First-principles data

[LAK ΔSCF on r2SCAN geometries] low-density a-InGaZnO₄ (ρ = 5.53 g/cm³), O atom (of a hydroxyl; neighbours Zn at 1.96 Å (which has 5 O), Zn at 2.11 Å (5 O), In at 2.26 Å (5 O); H at 0.974 Å; 0.97 Å from the defect) at interstitial H (charge +1; as a hydroxyl; nearest metals Zn at 2.3 Å, Zn at 2.4 Å, In at 2.5 Å, Ga at 2.7 Å and Ga at 3.4 Å) (remark: a learned potential made the glass; without the cell's charged background, about 0.2 eV higher per unit of positive charge): O 1s BE shift vs. mean O BE of the defect-free film = 1.74 eV